Simulation summary

At the transition-state theory with Eckart tunneling on PW6B95-D3(BJ)//ωB97X-D3(BJ) level, the gas-phase reaction MoCp2 + SiH(OSiH3)3 → MoH(Si(OSiH3)3)Cp2 (second reactant: a molecular model of a hydride; surface modeled: silica) (remark: not checked against measurements; spin-contaminated; needs a change of spin, so may be far slower; another path, which needs no crossing of spins, may set the rate) shows a log10 k_HPL (singlet pathway, T = 100 °C, k in cm³/molecule/s) of -16.5, a log10 k_HPL (singlet pathway, T = 200 °C, k in cm³/molecule/s) of -16.3, a log10 k_HPL (singlet pathway, T = 300 °C, k in cm³/molecule/s) of -16.1 and a log10 k_HPL (singlet pathway, T = 400 °C, k in cm³/molecule/s) of -15.9.

At the transition-state theory with Eckart tunneling on PW6B95-D3(BJ)//ωB97X-D3(BJ) level, the gas-phase ligand exchange Ti(N(CH3)2)3Cp + Si2H6 → TiH(N(CH3)2)2Cp + CH3N(CH3)SiH2SiH3 (remark: not checked against measurements) shows a log10 k_HPL at 100 °C (k in cm³/molecule/s) of -22.6, a log10 k_HPL at 200 °C (k in cm³/molecule/s) of -21.3, a log10 k_HPL at 300 °C (k in cm³/molecule/s) of -20.4 and a log10 k_HPL at 400 °C (k in cm³/molecule/s) of -19.7.

At the transition-state theory with Eckart tunneling on r²SCAN-D4//ωB97X-D3(BJ) level, the oxidative addition reaction RuCl2(CO)2 + CH3CH2I → Ru(C2H5)Cl2I(CO)2 in the gas phase (remark: the same calculation in ωB97M-V missed its lab check on rates; may be far slower at low pressure; backside and radical paths weren't searched) shows a log10 k_HPL at 100 °C (k in cm³/molecule/s) of -21.2, a log10 k_HPL at 200 °C (k in cm³/molecule/s) of -20.1, a log10 k_HPL at 300 °C (k in cm³/molecule/s) of -19.2 and a log10 k_HPL at 400 °C (k in cm³/molecule/s) of -18.6.

According to transition-state theory with Eckart tunneling on ωB97M-V//ωB97X-D3(BJ), the gas-phase insertion TaH3Cp2 + SiCl2 → TaH2(SiHCl2)Cp2 (remark: this method missed its lab check on rates; overstated, as the saddle lies below the reactants; may be far slower at low pressure) has a log10 k_HPL at 100 °C (k in cm³/molecule/s) of -9.7, a log10 k_HPL at 200 °C (k in cm³/molecule/s) of -10.5, a log10 k_HPL at 300 °C (k in cm³/molecule/s) of -11.3 and a log10 k_HPL at 400 °C (k in cm³/molecule/s) of -11.9.

According to transition-state theory with Eckart tunneling on ωB97M-V//ωB97X-D3(BJ), the gas-phase abstraction Hf(N(CH3)2)3Cp + CH3 → Hf(CH3NCH2)(N(CH3)2)2Cp + CH4 (remark: not checked against measurements) has a log10 k_HPL at 100 °C (k in cm³/molecule/s) of -17.8, a log10 k_HPL at 200 °C (k in cm³/molecule/s) of -16.9, a log10 k_HPL at 300 °C (k in cm³/molecule/s) of -16.3 and a log10 k_HPL at 400 °C (k in cm³/molecule/s) of -15.9.

According to transition-state theory with Eckart tunneling on PBE0-D3(BJ)//ωB97X-D3(BJ), the ligand-exchange pathway from MoOCl3 + Zn(C2H5)2 to MoO(C2H5)Cl2 + Zn(C2H5)Cl in the gas phase (remark: not checked against measurements; a lower saddle may exist; overstated, as the saddle lies below the reactants) has a log10 k_HPL at 100 °C (k in cm³/molecule/s) of -14.1, a log10 k_HPL at 200 °C (k in cm³/molecule/s) of -14.6, a log10 k_HPL at 300 °C (k in cm³/molecule/s) of -14.9 and a log10 k_HPL at 400 °C (k in cm³/molecule/s) of -15.0.

At the transition-state theory with Eckart tunneling on ωB97M-V//ωB97X-D3(BJ) level, the oxidative addition reaction RhCl(CO) + H2S → RhH(SH)Cl(CO) in the gas phase (remark: this method missed its lab check on rates; in ωB97M-V at 300 °C it's limited by collisions, so only an upper bound; needs a change of spin, so may be far slower; another path, which needs no crossing of spins, may set the rate; overstated, as the saddle lies below the reactants; may be far slower at low pressure) shows a log10 k_HPL (singlet pathway, T = 100 °C, k in cm³/molecule/s) of -9.4, a log10 k_HPL (singlet pathway, T = 200 °C, k in cm³/molecule/s) of -9.3, a log10 k_HPL (singlet pathway, T = 300 °C, k in cm³/molecule/s) of -9.4 and a log10 k_HPL (singlet pathway, T = 400 °C, k in cm³/molecule/s) of -9.6.

At the transition-state theory with Eckart tunneling on PBE0-D3(BJ)//ωB97X-D3(BJ) level, WOF4 + HBr → WOBrF3 + HF (gas-phase protonolysis) (remark: the same calculation in ωB97M-V missed its lab check on rates) shows a log10 k_HPL at 100 °C (k in cm³/molecule/s) of -19.5, a log10 k_HPL at 200 °C (k in cm³/molecule/s) of -18.1, a log10 k_HPL at 300 °C (k in cm³/molecule/s) of -17.2 and a log10 k_HPL at 400 °C (k in cm³/molecule/s) of -16.6.

According to transition-state theory with Eckart tunneling on CCSD(T)//ωB97X-D3(BJ), WO2(OH)Cl + H2O → WO2(OH)2 + HCl (gas-phase protonolysis) (remark: the same calculation in ωB97M-V missed its lab check on rates; its basis overbinds saddles with such heavy atoms, so the barrier is probably too low) has a log10 k_HPL at 100 °C (k in cm³/molecule/s) of -19.6, a log10 k_HPL at 200 °C (k in cm³/molecule/s) of -18.4, a log10 k_HPL at 300 °C (k in cm³/molecule/s) of -17.6 and a log10 k_HPL at 400 °C (k in cm³/molecule/s) of -16.9.

According to transition-state theory with Eckart tunneling on PBE0-D3(BJ)//ωB97X-D3(BJ), the gas-phase protolysis SnH3Cl + H2 → SnH4 + HCl (remark: the same calculation in ωB97M-V missed its lab check on rates) has a log10 k_HPL at 100 °C (k in cm³/molecule/s) of -35.9, a log10 k_HPL at 200 °C (k in cm³/molecule/s) of -30.8, a log10 k_HPL at 300 °C (k in cm³/molecule/s) of -27.3 and a log10 k_HPL at 400 °C (k in cm³/molecule/s) of -24.9.

At the transition-state theory with Eckart tunneling on r²SCAN-D4//ωB97X-D3(BJ) level, SiH2I2 + CH3SH → SiHI2SCH3 + H2 (gas-phase protonolysis) (remark: the same calculation in ωB97M-V missed its lab check on rates) shows a log10 k_HPL at 100 °C (k in cm³/molecule/s) of -34.3, a log10 k_HPL at 200 °C (k in cm³/molecule/s) of -30.3, a log10 k_HPL at 300 °C (k in cm³/molecule/s) of -27.6 and a log10 k_HPL at 400 °C (k in cm³/molecule/s) of -25.6.

According to transition-state theory with Eckart tunneling on PBE0-D3(BJ)//ωB97X-D3(BJ), TaI5 + H2O2 → Ta(OOH)I4 + HI (gas-phase protonolysis) (remark: the same calculation in ωB97M-V missed its lab check on rates) has a log10 k_HPL at 100 °C (k in cm³/molecule/s) of -18.3, a log10 k_HPL at 200 °C (k in cm³/molecule/s) of -17.6, a log10 k_HPL at 300 °C (k in cm³/molecule/s) of -17.0 and a log10 k_HPL at 400 °C (k in cm³/molecule/s) of -16.6.

According to transition-state theory with Eckart tunneling on PW6B95-D3(BJ)//ωB97X-D3(BJ), gas-phase silyl group transfer between WO2Cl2 and SiH2Cl2 producing WO2(SiHCl2)Cl and HCl (remark: not checked against measurements) has a log10 k_HPL at 100 °C (k in cm³/molecule/s) of -38.5, a log10 k_HPL at 200 °C (k in cm³/molecule/s) of -33.4, a log10 k_HPL at 300 °C (k in cm³/molecule/s) of -30.1 and a log10 k_HPL at 400 °C (k in cm³/molecule/s) of -27.8.

According to transition-state theory with Eckart tunneling on PW6B95-D3(BJ)//ωB97X-D3(BJ) (ωB97X-V for some structures), the gas-phase silylation Ni(dmap)2 + SiH2Cl2 → Ni(SiHCl2)(dmap) + Hdmap (Hdmap: 1-dimethylamino-2-propanol, dmap: 1-dimethylamino-2-propoxide) (remark: not checked against measurements; needs a change of spin, so may be far slower; another path, which needs no crossing of spins, may set the rate) has a log10 k (k in cm³ molecule⁻¹ s⁻¹, 100 °C, triplet path, high-pressure limit) of -22.2, a log10 k (k in cm³ molecule⁻¹ s⁻¹, 200 °C, triplet path, high-pressure limit) of -20.1, a log10 k (k in cm³ molecule⁻¹ s⁻¹, 300 °C, triplet path, high-pressure limit) of -19.2 and a log10 k (k in cm³ molecule⁻¹ s⁻¹, 400 °C, triplet path, high-pressure limit) of -18.5.

According to transition-state theory with Eckart tunneling on r²SCAN-D4//ωB97X-D3(BJ), the gas-phase protolysis B(CH3)(NH2)2 + NH3 → B(NH2)3 + CH4 (remark: the same calculation in ωB97M-V missed its lab check on rates) has a log10 k_HPL at 100 °C (k in cm³/molecule/s) of -39.1, a log10 k_HPL at 200 °C (k in cm³/molecule/s) of -33.8, a log10 k_HPL at 300 °C (k in cm³/molecule/s) of -30.2 and a log10 k_HPL at 400 °C (k in cm³/molecule/s) of -27.5.

At the transition-state theory with Eckart tunneling on PBE0-D3(BJ)//ωB97X-D3(BJ) level, Sn(CH3O)3Cl + CH3OH → Sn(CH3O)4 + HCl (gas-phase protonolysis) (remark: the same calculation in ωB97M-V missed its lab check on rates) shows a log10 k_HPL at 100 °C (k in cm³/molecule/s) of -20.4, a log10 k_HPL at 200 °C (k in cm³/molecule/s) of -19.0, a log10 k_HPL at 300 °C (k in cm³/molecule/s) of -18.2 and a log10 k_HPL at 400 °C (k in cm³/molecule/s) of -17.6.

At the transition-state theory with Eckart tunneling on ωB97M-V//ωB97X-D3(BJ) level, the gas-phase silylation MoH2Cp2 + SiHCl3 → MoH(SiCl3)Cp2 + H2 (remark: not checked against measurements; part of the path wasn't followed, so the barrier may be higher) shows a log10 k_HPL at 100 °C (k in cm³/molecule/s) of -35.5, a log10 k_HPL at 200 °C (k in cm³/molecule/s) of -30.9, a log10 k_HPL at 300 °C (k in cm³/molecule/s) of -27.9 and a log10 k_HPL at 400 °C (k in cm³/molecule/s) of -25.7.

According to transition-state theory with Eckart tunneling on r²SCAN-D4//ωB97X-D3(BJ), the gas-phase protolysis TaCp(CO)4 + HCOOH → Ta(HCOO)(CO)4 + CpH (remark: the same calculation in ωB97M-V missed its lab check on rates) has a log10 k_HPL at 100 °C (k in cm³/molecule/s) of -30.8, a log10 k_HPL at 200 °C (k in cm³/molecule/s) of -27.6, a log10 k_HPL at 300 °C (k in cm³/molecule/s) of -25.4 and a log10 k_HPL at 400 °C (k in cm³/molecule/s) of -23.8.

At the transition-state theory with Eckart tunneling on CCSD(T)//ωB97X-D3(BJ) level, the ligand-exchange pathway from TaH3(CH3O)2 + AlH3 to TaH4(CH3O) + AlH2(CH3O) in the gas phase (remark: not checked against measurements; in ωB97M-V at 300 °C it's limited by the products' separation, so only an upper bound; overstated, as the saddle lies below the reactants; the pair may be trapped as a complex; its basis overbinds saddles with such heavy atoms, so the barrier is probably too low) shows a log10 k_HPL at 100 °C (k in cm³/molecule/s) of -19.3, a log10 k_HPL at 200 °C (k in cm³/molecule/s) of -16.8, a log10 k_HPL at 300 °C (k in cm³/molecule/s) of -15.1 and a log10 k_HPL at 400 °C (k in cm³/molecule/s) of -13.9.

According to transition-state theory with Eckart tunneling on PW6B95-D3(BJ)//ωB97X-D3(BJ), the gas-phase reaction Ru(dmpd)2 + C6H5OH → Ru(OC6H5)(dmpd) + Hdmpd (second reactant: a molecular model of a phenolic hydroxyl; surface modeled: an oxidised carbon mask, or a resist; Hdmpd: 2,4-dimethyl-1,3-pentadiene, dmpd: 2,4-dimethylpentadienyl) (remark: not checked against measurements; part of the path wasn't followed, so the barrier may be higher) has a log10 k_HPL at 100 °C (k in cm³/molecule/s) of -24.7, a log10 k_HPL at 200 °C (k in cm³/molecule/s) of -22.9, a log10 k_HPL at 300 °C (k in cm³/molecule/s) of -21.7 and a log10 k_HPL at 400 °C (k in cm³/molecule/s) of -20.8.

At the transition-state theory with Eckart tunneling on ωB97M-V//ωB97X-D3(BJ) level, the gas-phase silylation MoO2(acac)2 + SiHCl3 → MoO2(SiCl3)(acac) + Hacac (Hacac: acetylacetone (enol), acac: acetylacetonate) (remark: not checked against measurements; a far lower saddle may exist; another path may be far faster) shows a log10 k_HPL at 100 °C (k in cm³/molecule/s) of -43.6, a log10 k_HPL at 200 °C (k in cm³/molecule/s) of -37.8, a log10 k_HPL at 300 °C (k in cm³/molecule/s) of -34.0 and a log10 k_HPL at 400 °C (k in cm³/molecule/s) of -31.3.

At the transition-state theory with Eckart tunneling on ωB97M-V//ωB97X-D3(BJ) level, the oxidative addition reaction RhH(CO)3 + CH3OH → RhH2(CH3O)(CO)3 in the gas phase (remark: this method missed its lab check on rates; may be far slower at low pressure) shows a log10 k_HPL at 100 °C (k in cm³/molecule/s) of -35.5, a log10 k_HPL at 200 °C (k in cm³/molecule/s) of -31.1, a log10 k_HPL at 300 °C (k in cm³/molecule/s) of -28.2 and a log10 k_HPL at 400 °C (k in cm³/molecule/s) of -26.1.

According to transition-state theory with Eckart tunneling on ωB97M-V//ωB97X-D3(BJ), the gas-phase reaction WF6 + Si(OH)(OSiH3)3 → W(OH)F5 + SiF(OSiH3)3 (second reactant: a molecular model of a lone silanol; surface modeled: silica) (remark: not checked against measurements; a lower saddle may exist) has a log10 k_HPL at 100 °C (k in cm³/molecule/s) of -25.1, a log10 k_HPL at 200 °C (k in cm³/molecule/s) of -23.4, a log10 k_HPL at 300 °C (k in cm³/molecule/s) of -22.2 and a log10 k_HPL at 400 °C (k in cm³/molecule/s) of -21.4.

At the transition-state theory with Eckart tunneling on ωB97M-V//ωB97X-D3(BJ) level, the gas-phase protolysis Pt(CH3)2CpF + HF → Pt(CH3)CpF2 + CH4 (remark: this method missed its lab check on rates; part of the path wasn't followed, so the barrier may be higher) shows a log10 k_HPL at 100 °C (k in cm³/molecule/s) of -34.7, a log10 k_HPL at 200 °C (k in cm³/molecule/s) of -30.1, a log10 k_HPL at 300 °C (k in cm³/molecule/s) of -27.0 and a log10 k_HPL at 400 °C (k in cm³/molecule/s) of -24.9.